Simulation summary

compound	system	method	remark	¹¹⁵In nuclear quadrupole coupling constant (C_Q) [MHz]	quadrupole asymmetry parameter η
amorphous form of InGaZnO4	In atom (bonded to 6 O; 3.94 Å from the defect) at an O vacancy holding one H (charge -1; as H on metal; the missing O was bonded to 1 In, 1 Ga and 1 Zn; nearest metals Ga at 1.8 Å, Zn at 2.1 Å, In at 2.6 Å, Zn at 2.7 Å and Zn at 3.3 Å)	r2SCAN	such values missed their lab check, which had only other elements; a learned potential made the glass; it may ionize in a larger cell; metals trap two of the electrons, and in HSE06 such forms are almost never as stable as charge +1; includes a lasting rearrangement of the glass; the sign means little, as η is near 1	-211	0.95